Simulation summary

At the HISS+SOC level, Li₄YSc₃Te₈ (C2/m) shows a calculated lowest direct bandgap of 1.264 eV and a directionally averaged hole effective mass (harmonic mean) of 0.240 m_0.